Ti₃TaC₄(010) surface (Cmmm, orthorhombic) (outermost layer TiTaC₂, subsurface Ti₂C₂) was studied in r2SCAN meta-GGA, where its E_vac − E_F equals 3.9 eV.
Cuᵢ migration in rutile TiO₂ (q=+2, unpaired electrons: 1) was studied in r2SCAN meta-GGA, where its migration barrier along [0 0 1] equals 0.30 eV and its three-dimensional diffusion barrier (upper limit) equals 1.34 eV.
Within r2SCAN meta-GGA, B on C's site next to Be on Si's site in 4H-SiC (P63mc) (remark: B_C–Be_Si can rearrange into a lower defect) is found to have a metastable donor level (0/1+) above E_v of -0.14 eV and a metastable acceptor level (1−/0) above E_v of 0.21 eV.
Within r²SCAN+rVV10, 1T-TiS₂ is found to have a ΔH_f of -1.5 eV per atom. Experimentally, it has a formation enthalpy of -407.1 kJ/mol (hexagonal, 298 K).
P on S's site in anorpiment (As2S3) (P-1) (site 2i at 0.31 0.78 0.62) was studied in r²SCAN+rVV10 with HSE06 band edges, where its 0–0 transition energy for electron capture starting from charge state 0 equals 1.46 eV, its lattice relaxation energy for electron capture by the 0 charge state equals 0.32 eV, its mean phonon energy E_ph for capture of an electron by the 0 charge state equals 27 meV, its S (Huang–Rhys, lower bound) for e⁻ capture at q = 0 equals 12.0, its classical ΔE_b for nonradiative electron capture at charge 0 equals 1.01 eV and its peak photon energy emitted if electron capture by the 0 charge state is radiative equals 1.14 eV.
The (101) surface of Ba3CrO5 (I4/mcm) (ending in half a plane of O over O and Ba, from the bulk band edges) was studied in HSE06 hybrid DFT, where its E_vac − E_CBM equals 1.4 eV.
Within HSE06 hybrid DFT, Y₂MnSe₄(110) surface (Fd-3m, cubic) (outermost layer a half layer of YSe₂, subsurface YMnSe₂, from the bulk band edges) is found to have an ionization energy of 6.7 eV.
Within r2SCAN meta-GGA, Cu₂ZnGeTe₂S₂(001) surface (Fmm2, orthorhombic) (outermost layer a half layer of Te, subsurface Ge) is found to have an E_vac − E_F of 4.4 eV.
BeZnSn₂As₄(001) surface (I-4, tetragonal) (outermost layer a half layer of As, subsurface ZnSn, from the bulk band edges) was studied in HSE06 hybrid DFT, where its ionization energy equals 5.2 eV.
CdInPSe(01-18) surface (R3m, rhombohedral) (outermost layer CdInPSe, subsurface CdInPSe, from the bulk band edges) was studied in r²SCAN+rVV10, where its E_vac − E_CBM equals 4.7 eV.
Within r²SCAN+rVV10, BaSr₂O(111) surface (Fd-3m, cubic) (outermost layer Ba, subsurface Sr) is found to have an E_vac − E_F of 2.4 eV.
A Si_Hf-Sc_Hf pair in HfZrO₄ (Pc, monoclinic) (compositionally ordered alloy) was studied in HSE06 hybrid DFT (remark: the host may rearrange around Sc_Hf–Si_Hf(+1)), where its donor level (0/1+) above E_v equals 0.53 eV and its donor level (0/1+) below E_c equals 5.05 eV.
Within r²SCAN with HSE06 band edges, the N_Se defect in BaSrZn₂O₂Se₂ (P3m1, trigonal) (Wyck. 1b, frac. coords. 1/3 2/3 0.21) is found to have an acceptor level (1−/0) above E_v of 1.06 eV and an acceptor level (1−/0) below E_c of 2.08 eV.
Within r2SCAN meta-GGA, Nb in dilute solid solution in MgPd₅P (P4/mmm, tetragonal) (remark: it replaces Mg) is found to have an enthalpy of solution at saturation of -1.03 eV and a ΔV of -0.7 Å³ per solute atom.
BaTaSe₃ (P6₃/mmc, hexagonal) was studied in r²SCAN+rVV10, where its Ta–Se nearest-neighbor distance equals 2.61 angstrom and its Ba–Se nearest-neighbor distance equals 3.54 angstrom.
Within r²SCAN+rVV10 with HSE06 band edges, Cl on S's site in HfS2 (P63/mmc) is found to have a donor level (0/1+) above E_v of 1.85 eV and a donor level (0/1+) below E_c of 0.03 eV.